Simulation summary

Q: What does r²SCAN+rVV10 give for SiMe2(NMe2)2 adsorbed on bare Si0.5Ge0.5(100), with buckled dimers (p(2×2)) (coverage 0.82 per nm², intact) (remark: one random arrangement of the alloy; at best metastable, as a reacted form is lower in r2SCAN+rVV10)?
A: The E_def(surface) is 0.47 eV, the adsorbate deformation energy is 0.54 eV, the interaction energy between the deformed adsorbate and the deformed surface is -2.72 eV and the adsorption energy contribution from nonlocal vdW correlation is -0.57 eV.

Q: What does r²SCAN+rVV10 give for 2,2,6,6-tetramethyl-3,5-heptanedione (enol) adsorbed on amorphous SiO2 with 2.1 OSiMe3 and 2.1 OH per nm² (0.69 intact molecules per nm²) (remark: distant slab atoms move, so it may depend on the cell's size; one small patch, and a learned potential made the glass; the surface is metastable, as it has a lower form; at best metastable, as a reacted form is lower in r2SCAN+rVV10)?
A: The E_def(surface) is 0.22 eV, the adsorbate deformation energy is 0.02 eV, the interaction energy between the deformed adsorbate and the deformed surface is -1.13 eV and the adsorption energy contribution from nonlocal vdW correlation is -0.61 eV.

Q: What does r²SCAN+rVV10 give for SiH₄ adsorbate on the clean (110) surface of molybdenum (0.89 intact molecules per nm²) (remark: partly dissociated, with a bond stretched by over 18%; at best metastable, as a reacted form is lower in r2SCAN+rVV10)?
A: The E_def(surface) is 0.17 eV, the adsorbate deformation energy is 2.63 eV, the interaction energy between the deformed adsorbate and the deformed surface is -5.58 eV, the adsorption energy contribution from nonlocal vdW correlation is -0.28 eV, the ΔE_ZPE on adsorption is -0.03 eV and the maximum harmonic frequency of the adsorbate is 2216 cm⁻¹.

Q: What does r²SCAN+rVV10 give for WF6 adsorbed on bare bixbyite Y2O3(111) (coverage 0.52 per nm², intact)?
A: The E_def(surface) is 1.41 eV, the adsorbate deformation energy is 3.77 eV, the interaction energy between the deformed adsorbate and the deformed surface is -8.40 eV and the adsorption energy contribution from nonlocal vdW correlation is -0.38 eV.

Task: estimate the r²SCAN+rVV10 result for AlMe3 adsorbed on bare monoclinic HfO2(-111) (0.76 intact molecules per nm²).
Answer: E_def(surface) 0.55 eV, adsorbate deformation energy 0.96 eV, interaction energy between the deformed adsorbate and the deformed surface -3.89 eV and adsorption energy contribution from nonlocal vdW correlation -0.41 eV

Task: estimate the r²SCAN+rVV10 result for MeSO3H adsorbed on TiN(111), with a full layer of NH in the places of the next N (1.08 intact molecules per nm²) (remark: an idealized termination; at best metastable, as a reacted form is lower in r2SCAN+rVV10).
Answer: E_def(surface) 0.24 eV, adsorbate deformation energy 0.13 eV, interaction energy between the deformed adsorbate and the deformed surface -1.16 eV and adsorption energy contribution from nonlocal vdW correlation -0.31 eV

Task: estimate the r²SCAN+rVV10 result for SiMe3F adsorbed on bare NiSi(010), in the setting Pnma, whose b is the shortest axis (0.89 intact molecules per nm²) (remark: the thin slab distorts; the surface is metastable, as it has a lower form; at best metastable, as a reacted form is lower in r2SCAN+rVV10).
Answer: E_def(surface) 0.03 eV, adsorbate deformation energy 0.03 eV, interaction energy between the deformed adsorbate and the deformed surface -0.61 eV and adsorption energy contribution from nonlocal vdW correlation -0.32 eV

Q: What does r²SCAN+rVV10 give for TiF₄ adsorbed on the hydroxylated α-Al₂O₃ (0001) surface (15.3 bridging OH nm⁻²) (0.73 intact molecules per nm²)?
A: The E_def(surface) is 0.87 eV, the adsorbate deformation energy is 2.08 eV, the interaction energy between the deformed adsorbate and the deformed surface is -4.21 eV, the adsorption energy contribution from nonlocal vdW correlation is -0.29 eV, the ΔE_ZPE on adsorption is 0.03 eV and the maximum harmonic frequency of the adsorbate is 745 cm⁻¹.